Simulation summary

We ran transition-state theory on ωB97M-V//r2SCAN+rVV10 on tricarbonyl(trimethylenemethane)ruthenium adsorbed on a full inhibitor layer of (dimethylamino)dimethyl(octyl)silane (bound by SiMe2(nOct)(NMe2) + H* → SiC10H23* + C2H7N; 2.8 per nm²) on amorphous SiO$_2$ surface with an OH density of 4.1 nm⁻² (surface cell area 1.45 nm², p = 10 Pa) (remark: not checked against measurements; one patch of a glass that a learned potential made; the slab has a lower form; with estimated vibrations) and found that its log₁₀ of the equilibrium fractional surface coverage of the undissociated molecule at 250 °C, reactions excluded is -6.2.
When the reaction O-H* + Hf(NMe2)4 → O-Hf(NMe2)3* + HNMe2 (Hf(NMe2)4 = tetrakis(dimethylamido)hafnium) at a full inhibitor layer of octylphosphonic acid (bound by OctPO3H2 + OH* → PC8H17O3* + H* + H2O; 5.0 per nm²), less one molecule per cell, on amorphous HfO2 with 6.7 OH per nm² (1.19 nm² cell, gas at 10 Pa) is calculated with transition-state theory on rev-vdW-DF2//r2SCAN+rVV10 (remark: not checked against measurements; from a constrained structure, not a true saddle; one patch of a glass that a learned potential made; the final products' energy is unknown; the reference layer relaxed to a lower form; with estimated vibrations), the common logarithm of the net per-site reaction rate in s⁻¹ at 150 °C, competition from other reactions ignored is -68.2, the common logarithm of the net per-site reaction rate in s⁻¹ at 250 °C, competition from other reactions ignored is -56.2 and the common logarithm of the net per-site reaction rate in s⁻¹ at 350 °C, competition from other reactions ignored is -48.0.
When the reaction O-H* + MoO2Cl2 → O-MoO2Cl* + HCl at a full inhibitor layer of (dimethylamino)trimethylsilane (bound by SiMe3(NMe2) + H* → SiC3H9* + C2H7N; 3.0 per nm²) on hydroxylated monoclinic ZrO2(-111), with 4.5 bridging OH per nm² (1.33 nm² cell, gas at 10 Pa) is calculated with transition-state theory on ωB97M-V//r2SCAN+rVV10 (remark: not checked against measurements; from a constrained structure, not a true saddle; the top may be a constrained point on the way into the layer; with estimated vibrations), the log10 of the forward rate constant from the adsorbed state (s⁻¹) at 400 °C is 2.5.
When the reaction [C2H3O2]* + Ru(chd)(CO)3 → [C2H3O2]Ru(chd)(CO)2* + CO (Ru(chd)(CO)3 = tricarbonyl(1,3-cyclohexadiene)ruthenium) at a full inhibitor layer of acetic acid (bound by AcOH → C2H3O2* + ½ H2; 6.7 per nm²) on Cu(111) (clean surface) (surface cell area 1.48 nm², p = 10 Pa) is calculated with transition-state theory on rev-vdW-DF2//r2SCAN+rVV10 (remark: not checked against measurements; an unconfirmed saddle; with estimated vibrations), the Arrhenius activation energy of the surface reaction starting from the adsorbed state at 250 °C is 2.06 eV, the log10 of the forward rate constant from the adsorbed state (s⁻¹) at 250 °C is -5.8, the decadic logarithm of the reverse reaction rate constant, k in s⁻¹, at 250 °C is 6.8 and the log10 of the probability of reaction per gas-surface collision at 250 °C is -21.8.
When the reaction C4H12NSi* + H2 → C4H13NSi + H* at a full inhibitor layer of bis(dimethylamino)dimethylsilane (bound by SiMe2(NMe2)2 + H* → SiC4H12N* + C2H7N; 1.9 per nm²) on native-oxide model for ruthenium consisting of a disordered RuO$_2$ layer on Ru(0001) with 3.8 OH per square nanometre (A = 1.57 nm² per cell) is calculated with r2SCAN+rVV10 (remark: one patch of a glass that a learned potential made; the reference surface relaxed to a lower form), the d$_{TS}$(Si–H) of the bond formed in the reaction is 1.74 Å, the d$_{TS}$(H–O) of the bond formed in the reaction is 1.19 Å, the H-H distance at the transition state, for a bond that the reaction breaks is 1.05 Å, the d$_{TS}$(Si–O) of the bond cleaved in the reaction is 1.86 Å and the lower bound on the imaginary frequency of the transition state is 1276 cm-1.
When the reaction Ru(CO)3(chd·H)* + H2 → RuH(CO)3* + chd·H2 on amorphous TiO2 with 4.1 OH per nm², carrying the product of O-H* + Ru(chd)(CO)3 → O-Ru(CO)3(chd·H)* (surface cell area 1.46 nm², p = 10 Pa) is calculated with transition-state theory on rev-vdW-DF2//r2SCAN+rVV10 (remark: not checked against measurements; one patch of a glass that a learned potential made), the Arrhenius activation energy of the surface reaction starting from the adsorbed state at 250 °C is 1.12 eV, the log10 of the forward rate constant from the adsorbed state (s⁻¹) at 250 °C is 1.4, the decadic logarithm of the reverse reaction rate constant, k in s⁻¹, at 250 °C is 6.3, the Arrhenius-form activation energy for release of the gaseous product from the surface at 250 °C is 0.57 eV, the log10[k$_{des}$(product) (s⁻¹)] at 250 °C is 11.3 and the log10 of the probability of reaction per gas-surface collision at 250 °C is -12.5.
We ran transition-state theory on r2SCAN+rVV10 on the reaction HfCp2Me2 → C12H15Hf* + H* (by C-H scission; HfCp2Me2 = bis(cyclopentadienyl)dimethylhafnium) at a full inhibitor layer of 3-hexyne (bound by hexyne → C6H9* + ½ H2; 3.2 per nm²) on Ru(0001) (clean surface) (surface cell area 1.57 nm², p = 10 Pa) (remark: not checked against measurements; assumes that the H is carried off; the inhibitors move aside, over an unknown barrier; with estimated vibrations) and found that its common logarithm of the net per-site reaction rate in s⁻¹ at 150 °C, competition from other reactions ignored is -25.9, its common logarithm of the net per-site reaction rate in s⁻¹ at 250 °C, competition from other reactions ignored is -21.6 and its common logarithm of the net per-site reaction rate in s⁻¹ at 350 °C, competition from other reactions ignored is -18.6.
When the reaction Si-H* + MoOCl4 → Si-Cl* + MoHOCl3 on H/Si(110) (1 H on each first-layer Si) (A = 1.25 nm² per cell) is calculated with r2SCAN+rVV10, the length of the new Si-Cl bond in the product is 2.09 Å.
When (ethylcyclopentadienyl)(pyrrolyl)ruthenium adsorbed on a full inhibitor layer of acetylacetone (enol) (bound by Hacac → C5H7O2* + ½ H2; 3.4 per nm²), less one molecule per cell, on clean TiN(100) surface (A = 1.78 nm² per cell) is calculated with r2SCAN+rVV10 (remark: not checked against measurements), the energy change on adsorption of the intact molecule (negative if bound) is -0.69 eV.
We ran transition-state theory on ωB97M-V//r2SCAN+rVV10 on the reaction [C2H5O]* + Mo(NtBu)2(NMe2)2 → NMe2* + [C2H5O]Mo(NtBu)2(NMe2) (Mo(NtBu)2(NMe2)2 = bis(tert-butylimido)bis(dimethylamido)molybdenum) at a full inhibitor layer of ethanol (bound by EtOH + OH* → C2H5O* + H2O; 5.4 per nm²), less one molecule per cell, on amorphous Al2O3 with 7.2 OH per nm² (1.11 nm² cell, gas at 10 Pa) (remark: not checked against measurements; crowded by its periodic images; from a constrained structure, not a true saddle; one patch of a glass that a learned potential made; the constraint may raise the top; the slab has a lower form; with estimated vibrations) and found that its log10 of the forward rate constant from the adsorbed state (s⁻¹) at 250 °C is -6.9.
We ran r2SCAN+rVV10 on H2 adsorbed on amorphous Ta$_2$O$_5$ surface with an OH density of 4.7 nm⁻² and chemisorbed O-Ru(EtCp)* formed when Ru(EtCp)(NC4H4) reacts at O-H* and releases pyrrole (A = 1.27 nm² per cell) (remark: not checked against measurements; one patch of a glass that a learned potential made; the slab has a lower form) and found that its energy change on adsorption of the intact molecule (negative if bound) is -0.41 eV.
When the reaction WOCl4 → WOCl3* + Cl* at a full inhibitor layer of aniline (bound by aniline → C6H6N* + ½ H2; 2.7 per nm²) on W(110) (clean surface) (surface cell area 1.48 nm², p = 10 Pa) is calculated with transition-state theory on r2SCAN+rVV10 (remark: not checked against measurements; each molecule is taken to wait as the bound ion; from a constrained structure, not a true saddle; the adsorbed precursor is ionized, so this holds only at about one per cell; the product can fall back, so it assumes a further step that takes 1 s; with estimated vibrations), the common logarithm of the net per-site reaction rate in s⁻¹ at 250 °C, competition from other reactions ignored is 1.6, the common logarithm of the net per-site reaction rate in s⁻¹ at 400 °C, competition from other reactions ignored is 1.0 and the common logarithm of the net per-site reaction rate in s⁻¹ at 550 °C, competition from other reactions ignored is -0.7.